formula & case & functional & thermoelectric power for 10²¹ electrons/cm³ at 900 K assuming a constant relaxation time [μV/K] & inertial (conductivity) effective mass at 10²¹ electrons/cm³ and 900 K [m0] & N$_v$*K* (n-type, n = 10²¹ cm⁻³, T = 900 K) & peak thermoelectric power factor (PF) for electrons at 900 K with a constant relaxation time of 10 fs [μW/(cm K²)] & best-axis power factor S²σ at optimal electron doping at 900 K for a relaxation time of 10 fs [μW/(cm K²)] & thermoelectric power factor (PF) anisotropy ratio, best/worst axis, with electron doping optimized for the best axis (T = 900 K) \\
\hline
rock-salt LiCl & temperature: 900, bands: hse06, doping: 21 & Boltzmann transport at a constant relaxation time (r2SCAN's bands fitted to HSE06's, with spin-orbit coupling) & -114 & 0.55 & 4.1 & 67.0 & 67.0 & 1.0 \\